DFT results

| Compound | System | Functional | Remark | Result |
|---|---|---|---|---|
| (001)-(2×1) surface of Ge, clean away from the reaction site | reaction Ga(C2H5)2* → GaC2H5* + H* + C2H4(g) (β-hydride elimination; the group's β H atom goes to a surface Ge atom that is three or more bonds from its site) at the two atoms of one dimer (Ge-Ga(C2H5)2 and Ge-H), 2.56 nm² surface cell | transition-state theory on r2SCAN+rVV10 | not checked against measurements; the surface rearranged as it relaxed | log10 of the rate constant of crossing the barrier in s⁻¹ (300 °C) 6.4; log10 of the rate constant of crossing the barrier in s⁻¹ (400 °C) 7.3; log10 of the rate constant of crossing the barrier in s⁻¹ (500 °C) 8.0 |
| α-Al₂O₃(0001) hydroxylated to 5.1 terminal OH/nm² and 5.1 bridging OH/nm² | reaction O-H* + GaMe3 → O-GaMe2* + CH4 (first ligand exchange), 1.37 nm² supercell | transition-state theory on HSE06-D3(BJ)//r2SCAN+rVV10 | r2SCAN+rVV10 missed its lab check on barriers | log10 of the rate constant of crossing the barrier in s⁻¹ (from the adsorbed state, 300 °C) 6.1; log10 of the rate constant of crossing the barrier in s⁻¹ (from the adsorbed state, 400 °C) 7.0 |
| α-cristobalite SiO2(101) with 4.9 single silanols per nm² | reaction O-H* + O-SiH3* → (O)2SiH2* + H2 (later ligand exchange; following O-H* + SiH3(NiPr2) → O-SiH3* + HNiPr2; the grafted Si is bonded to one O of the surface), 1.63 nm² cell | transition-state theory on RPBE//r2SCAN+rVV10 | r2SCAN+rVV10 missed its lab check on barriers | log10 of the rate constant of crossing the barrier in s⁻¹ (100 °C) -12.2; log10 of the rate constant of crossing the barrier in s⁻¹ (200 °C) -7.2; log10 of the rate constant of crossing the barrier in s⁻¹ (300 °C) -4.0; log10 of the rate constant of crossing the barrier in s⁻¹ (400 °C) -1.8 |
| hydroxylated monoclinic HfO2(001), with 7.6 bridging OH per nm² | reaction O-H* + O-GaMe2* → (O)2GaMe* + CH4 (later ligand exchange; following O-H* + GaMe3 → O-GaMe2* + CH4; the grafted Ga is bonded to two O of the surface), 1.06 nm² cell | transition-state theory on RPBE//r2SCAN+rVV10 | r2SCAN+rVV10 missed its lab check on barriers; may be largely strain | log10 of the rate constant of crossing the barrier in s⁻¹ (100 °C) -6.2; log10 of the rate constant of crossing the barrier in s⁻¹ (200 °C) -2.3; log10 of the rate constant of crossing the barrier in s⁻¹ (300 °C) 0.2; log10 of the rate constant of crossing the barrier in s⁻¹ (400 °C) 2.0 |